an N dangling bond (backed by two Si) near the interface of Si3N4 on GaN(1-100), 3.1 Å into the amorphous Si3N4 from interface 1, total charge 0, reaction: N• + H2 → N-H + H
functional: r2SCAN+rVV10
remark: one path at one site in one model; not checked against measurements
IS energy referenced to the separated reactants, neutral dangling bond and gas-phase H2: 0.72 eV
ETS − E(DB⁰) − E(H2, gas): 1.02 eV
ΔEFS vs. DB⁰ + H2(g): 0.16 eV
reaction energy from isolated reactants to isolated products: 0.31 eV